DFT results

Q: What does r²SCAN+rVV10 give for perovskite CaTiO3 with 1 Y for Ca and 1 Al for Ti in 8 formula units (one quasi-random cell, stress-free, space group P1, pseudocubic axes a ≤ b ≤ c) (remark: not checked against measurements; includes local shifts around the defects)?
A: The average polar shift of Ti in the a direction is 0.004 Å, the mean polar off-centring of titanium along the b axis is 0.016 Å and the average polar displacement of Ti along c is 0.020 Å.

Q: What does r²SCAN+rVV10 give for perovskite SrTiO3 with 1 Sc for Ti and 1 Nb for Ti in 8 formula units (lowest arrangement found, stress-free, space group P1, pseudocubic axes a ≤ b ≤ c) (remark: not checked against measurements; functionals give different space groups; omits the quantum motion that keeps real SrTiO3 non-polar; includes local shifts around the defects)?
A: The average polar shift of Ti in the a direction is 0.085 Å, the mean polar off-centring of titanium along the b axis is 0.029 Å and the average polar displacement of Ti along c is 0.032 Å.

Q: What does r²SCAN+rVV10 give for Ba-substituted perovskite SrTiO3 (1 Ba on Sr sites per 8 formula units) (sp. gr. R3m, zero applied stress, pseudo-cubic basis with c ≥ b ≥ a) (remark: not checked against measurements; functionals disagree on how polar it is; omits the quantum motion that keeps real SrTiO3 non-polar; includes local shifts around the defects)?
A: The average polar shift of Ti in the a direction is 0.045 Å, the mean polar off-centring of titanium along the b axis is 0.045 Å and the average polar displacement of Ti along c is 0.045 Å.

Task: estimate the PBEsol result for anatase TiO2 with 1 Sc for Ti and 1 F for O in 16 formula units (lowest arrangement found, stress-free, space group Pmm2, the ideal anatase cell's axes a ≤ b) (remark: not checked against measurements; includes local shifts around the defects).
Answer: average polar shift of Ti in the a direction 0.000 Å, mean polar off-centring of titanium along the b axis 0.000 Å, average polar displacement of Ti along c 0.013 Å and ionic polarisation using formal charges 1.7 μC/cm2

Q: What does LDA give for anatase TiO2 with 1 Lu for Ti and 1 F for O in 8 formula units (lowest arrangement found, stress-free, space group Cmm2, the ideal anatase cell's axes a ≤ b) (remark: not checked against measurements; includes local shifts around the defects)?
A: The average polar shift of Ti in the a direction is 0.000 Å, the mean polar off-centring of titanium along the b axis is 0.000 Å, the average polar displacement of Ti along c is 0.046 Å and the ionic polarisation using formal charges is 4.8 μC/cm2.

Task: estimate the LDA result for a rutile cell of 8 TiO2 formula units with 2 Ti replaced with Al and 1 O atom removed (most energetically favorable configuration examined, (110) film with 0% biaxial misfit strain, symmetry Cm, ideal rutile parent-cell axes a ≤ b) (remark: not checked against measurements; undoped rutile TiO2 comes out much too soft; includes local shifts around the defects).
Answer: average polar shift of Ti in the a direction 0.033 Å, mean polar off-centring of titanium along the b axis 0.033 Å, average polar displacement of Ti along c 0.041 Å and ionic polarisation using formal charges 11.5 μC/cm2

Task: estimate the r²SCAN+rVV10 result for TiO2 (anatase, 8 f.u.) with Ti partially replaced by 1 Al and 1 V (lowest-energy configuration found, zero stress, space group P2, axes of the ideal anatase cell with a ≤ b) (remark: not checked against measurements; functionals disagree on whether it's polar; includes local shifts around the defects).
Answer: average polar shift of Ti in the a direction 0.004 Å, mean polar off-centring of titanium along the b axis 0.004 Å and average polar displacement of Ti along c 0.000 Å

Q: What does PBEsol give for a perovskite (BaTiO3)_8 cell with 1 O missing and Ca occupying 1 of the Ti positions (zero-stress geometry in P1, lowest-energy atomic arrangement found, axes chosen so that a_pc ≤ b_pc ≤ c_pc) (remark: not checked against measurements; a lower form of the perovskite cell exists; functionals give different space groups; includes local shifts around the defects)?
A: The average polar shift of Ti in the a direction is 0.011 Å, the mean polar off-centring of titanium along the b axis is 0.065 Å and the average polar displacement of Ti along c is 0.060 Å.

Q: What does r²SCAN+rVV10 give for rutile TiO2:Be (1 Be_Ti + 1 Be_i per 8 f.u.) (stress-free P1 cell, most stable atomic arrangement found, axes from the ideal rutile unit cell (a ≤ b)) (remark: not checked against measurements; the rutile cell is partly reconstructed; undoped rutile TiO2 comes out much too soft; includes local shifts around the defects)?
A: The average polar shift of Ti in the a direction is 0.020 Å, the mean polar off-centring of titanium along the b axis is 0.017 Å and the average polar displacement of Ti along c is 0.001 Å.

Q: What does r²SCAN+rVV10 give for a rutile TiO2/SnO2 (110) superlattice (3 and 1 cation planes in turn, stress-free, space group P1, the ideal rutile cell's axes a ≤ b) (remark: not checked against measurements; the rutile cell can't hold a distortion that may lower it; undoped rutile TiO2 comes out much too soft)?
A: The average polar shift of Ti in the a direction is 0.029 Å, the mean polar off-centring of titanium along the b axis is 0.029 Å and the average polar displacement of Ti along c is 0.008 Å.

Task: estimate the PBEsol result for Al/Cl co-substituted anatase TiO2 with 1 Al on the Ti sublattice and 1 Cl on the O sublattice per 16 f.u. (lowest-energy configuration found, zero stress, space group P1, axes of the ideal anatase cell with a ≤ b) (remark: not checked against measurements; includes local shifts around the defects).
Answer: average polar shift of Ti in the a direction 0.028 Å, mean polar off-centring of titanium along the b axis 0.007 Å and average polar displacement of Ti along c 0.023 Å

Q: What does r²SCAN+rVV10 give for Zr-substituted perovskite SrTiO3 (1 Zr on Ti sites per 4 formula units) (coherently strained (110) film, biaxial ε_∥ = +2%, P1 symmetry, referred to pseudocubic axes with b ≥ a) (remark: not checked against measurements; for one orientation of the dopants; omits the quantum motion that keeps real SrTiO3 non-polar; includes local shifts around the defects)?
A: The average polar shift of Ti in the a direction is 0.062 Å, the mean polar off-centring of titanium along the b axis is 0.068 Å and the average polar displacement of Ti along c is 0.106 Å.

Q: What does LDA give for perovskite-type SrTiO3 with 2 Y and 1 vacancy, both on the Sr sublattice, per 8 formula units (lowest arrangement found, stress-free, space group Pmm2, pseudocubic axes a ≤ b ≤ c) (remark: not checked against measurements; omits the quantum motion that keeps real SrTiO3 non-polar; includes local shifts around the defects)?
A: The average polar shift of Ti in the a direction is 0.000 Å, the mean polar off-centring of titanium along the b axis is 0.000 Å and the average polar displacement of Ti along c is 0.172 Å.

Task: estimate the r²SCAN+rVV10 result for perovskite SrTiO3 with 1 Sr replaced by La and 1 Ti by Al in a supercell of 4 formula units (lowest arrangement found, (001) film clamped to the lattice of SrMoO3, space group P1, pseudocubic axes a ≤ b) (remark: not checked against measurements; for one orientation of the dopants; omits the quantum motion that keeps real SrTiO3 non-polar; includes local shifts around the defects).
Answer: average polar shift of Ti in the a direction 0.070 Å, mean polar off-centring of titanium along the b axis 0.053 Å and average polar displacement of Ti along c 0.005 Å

Q: What does r²SCAN+rVV10 give for (Nd, H) co-doped anatase TiO2 (1 Nd_Ti + 1 H_i in 8 f.u.) (lowest-energy configuration found, zero stress, space group P1, axes of the ideal anatase cell with a ≤ b) (remark: not checked against measurements; includes local shifts around the defects)?
A: The average polar shift of Ti in the a direction is 0.039 Å, the mean polar off-centring of titanium along the b axis is 0.031 Å and the average polar displacement of Ti along c is 0.053 Å.

Q: What does LDA give for perovskite SrTiO3 with 1 Sr replaced by La and 1 Ti by Sc in a supercell of 8 formula units (one quasi-random cell, stress-free, space group R3, pseudocubic axes a ≤ b ≤ c) (remark: not checked against measurements; its symmetry isn't settled; omits the quantum motion that keeps real SrTiO3 non-polar; includes local shifts around the defects)?
A: The average polar shift of Ti in the a direction is 0.041 Å, the mean polar off-centring of titanium along the b axis is 0.041 Å and the average polar displacement of Ti along c is 0.041 Å.

Task: estimate the PBEsol result for perovskite CaTiO3 with 1 N_O and 1 F_O substitutions in 8 formula units (zero-stress geometry in P1, lowest-energy atomic arrangement found, axes chosen so that a_pc ≤ b_pc ≤ c_pc) (remark: not checked against measurements; functionals disagree on how polar it is; includes local shifts around the defects).
Answer: average polar shift of Ti in the a direction 0.017 Å, mean polar off-centring of titanium along the b axis 0.012 Å and average polar displacement of Ti along c 0.050 Å

Q: What does r²SCAN+rVV10 give for Ca- and O-deficient CaTiO3 perovskite (1 V_Ca and 1 V_O in 8 formula units) (zero-stress geometry in P1, lowest-energy atomic arrangement found, axes chosen so that a_pc ≤ b_pc ≤ c_pc) (remark: not checked against measurements; functionals give different space groups; includes local shifts around the defects)?
A: The average polar shift of Ti in the a direction is 0.035 Å, the mean polar off-centring of titanium along the b axis is 0.108 Å and the average polar displacement of Ti along c is 0.000 Å.

Task: estimate the LDA result for (Al, Li) co-doped rutile TiO2 (1 Ti-site Al and 1 interstitial Li in 8 f.u.) (stress-free P1 cell, most stable atomic arrangement found, axes from the ideal rutile unit cell (a ≤ b)) (remark: not checked against measurements; undoped rutile TiO2 comes out much too soft; includes local shifts around the defects).
Answer: average polar shift of Ti in the a direction 0.046 Å, mean polar off-centring of titanium along the b axis 0.002 Å and average polar displacement of Ti along c 0.017 Å

Q: What does LDA give for rutile TiO2 with 1 Te for Ti in 16 formula units (stress-free, space group Fmm2, the ideal rutile cell's axes a ≤ b) (remark: not checked against measurements; functionals disagree on how polar it is; undoped rutile TiO2 comes out much too soft; includes local shifts around the defects)?
A: The average polar shift of Ti in the a direction is 0.002 Å, the mean polar off-centring of titanium along the b axis is 0.002 Å, the average polar displacement of Ti along c is 0.000 Å and the ionic polarisation using formal charges is 0.9 μC/cm2.

Task: estimate the PBEsol result for (Ba, H) co-doped anatase TiO2 (1 Ba_Ti + 2 H_i in 16 f.u.) (lowest-energy configuration found, zero stress, space group C2, axes of the ideal anatase cell with a ≤ b) (remark: not checked against measurements; includes local shifts around the defects).
Answer: average polar shift of Ti in the a direction 0.023 Å, mean polar off-centring of titanium along the b axis 0.023 Å, average polar displacement of Ti along c 0.000 Å and ionic polarisation using formal charges 3.0 μC/cm2

Task: estimate the PBEsol result for rutile TiO2 with 1 Be for Ti and 1 W for Ti in 8 formula units (lowest arrangement found, stress-free, space group P1, the ideal rutile cell's axes a ≤ b) (remark: not checked against measurements; the rutile cell is partly reconstructed; undoped rutile TiO2 comes out much too soft; includes local shifts around the defects).
Answer: average polar shift of Ti in the a direction 0.058 Å, mean polar off-centring of titanium along the b axis 0.008 Å and average polar displacement of Ti along c 0.084 Å

Task: estimate the LDA result for a rutile TiO2/ZrO2 (100) superlattice (1/3 cation-layer stacking, stress-free, P2 symmetry, ideal rutile axes) (remark: not checked against measurements; undoped rutile TiO2 comes out much too soft).
Answer: average polar shift of Ti in the a direction 0.000 Å, mean polar off-centring of titanium along the b axis 0.000 Å and average polar displacement of Ti along c 0.272 Å

Q: What does r²SCAN+rVV10 give for an anatase cell of 12 TiO2 units in which lanthanum replaces 2 of the titanium atoms and 1 oxygen atom is missing (lowest-energy configuration found, zero stress, space group P1, axes of the ideal anatase cell with a ≤ b) (remark: not checked against measurements; the anatase cell is partly reconstructed; includes local shifts around the defects)?
A: The average polar shift of Ti in the a direction is 0.037 Å, the mean polar off-centring of titanium along the b axis is 0.032 Å, the average polar displacement of Ti along c is 0.010 Å and the ionic polarisation using formal charges is 13.3 μC/cm2.

Task: estimate the LDA result for rutile TiO2 with 2 Bi for Ti and 1 O vacancy in 8 formula units (lowest arrangement found, stress-free, space group Cm, the ideal rutile cell's axes a ≤ b) (remark: not checked against measurements; undoped rutile TiO2 comes out much too soft; includes local shifts around the defects).
Answer: average polar shift of Ti in the a direction 0.104 Å, mean polar off-centring of titanium along the b axis 0.104 Å and average polar displacement of Ti along c 0.097 Å

Task: estimate the PBEsol result for a perovskite (CaTiO3)_8 cell with 1 H inserted interstitially and Ga occupying 1 of the Ti positions (zero-stress geometry in P1, lowest-energy atomic arrangement found, axes chosen so that a_pc ≤ b_pc ≤ c_pc) (remark: not checked against measurements; includes local shifts around the defects).
Answer: average polar shift of Ti in the a direction 0.014 Å, mean polar off-centring of titanium along the b axis 0.026 Å and average polar displacement of Ti along c 0.051 Å

Q: What does r²SCAN+rVV10 give for (Sc, H) co-doped anatase TiO2 (1 Sc_Ti + 1 H_i in 8 f.u.) (stress-free Cm phase, most stable arrangement tested, ideal anatase frame with a ≤ b) (remark: not checked against measurements; includes local shifts around the defects)?
A: The average polar shift of Ti in the a direction is 0.026 Å, the mean polar off-centring of titanium along the b axis is 0.000 Å, the average polar displacement of Ti along c is 0.012 Å and the ionic polarisation using formal charges is 2.5 μC/cm2.

Task: estimate the LDA result for a (111)-oriented SrTiO3/CaHfO3 perovskite superlattice (1 and 1 cation planes in turn, stress-free, space group Pc, pseudocubic axes a ≤ b ≤ c) (remark: not checked against measurements; omits the quantum motion that keeps real SrTiO3 non-polar).
Answer: average polar shift of Ti in the a direction 0.001 Å, mean polar off-centring of titanium along the b axis 0.007 Å and average polar displacement of Ti along c 0.007 Å

Q: What does LDA give for Ruddlesden-Popper Ba3Ti2O7 (stress-free, space group Fmm2, the ideal Ruddlesden-Popper cell's axes a ≤ b) (remark: not checked against measurements; functionals disagree on how polar it is)?
A: The average polar shift of Ti in the a direction is 0.039 Å, the mean polar off-centring of titanium along the b axis is 0.039 Å and the average polar displacement of Ti along c is 0.000 Å.

Q: What does r²SCAN+rVV10 give for perovskite SrTiO3 with 1 Zn_Ti and 2 Nb_Ti substitutions in 4 formula units (zero-stress geometry in P1, lowest-energy atomic arrangement found, axes chosen so that a_pc ≤ b_pc ≤ c_pc) (remark: not checked against measurements; omits the quantum motion that keeps real SrTiO3 non-polar; includes local shifts around the defects)?
A: The average polar shift of Ti in the a direction is 0.036 Å, the mean polar off-centring of titanium along the b axis is 0.080 Å and the average polar displacement of Ti along c is 0.099 Å.

Q: What does PBEsol give for rutile-structured TiO2 ((101) film clamped to the lattice of SnO2, space group Pc, the ideal rutile cell's axes) (remark: not checked against measurements; undoped rutile TiO2 comes out much too soft)?
A: The average polar shift of Ti in the a direction is 0.162 Å, the mean polar off-centring of titanium along the b axis is 0.000 Å and the average polar displacement of Ti along c is 0.099 Å.

Task: estimate the r²SCAN+rVV10 result for CaTiO3 perovskite (epitaxial (001) film, misfit strain -3%, Pm symmetry, a ≤ b in pseudocubic notation) (remark: not checked against measurements).
Answer: average polar shift of Ti in the a direction 0.002 Å, mean polar off-centring of titanium along the b axis 0.000 Å and average polar displacement of Ti along c 0.130 Å